formula; symmetry; theory; near-Fermi-level density of states (DOS, window half-width ≈ 0.4 eV) [states/eV per atom]
Co₂Y₂SiGe; Imma; r²SCAN+rVV10; 0.764
ScCo3B2; P6/mmm; WC; 0.612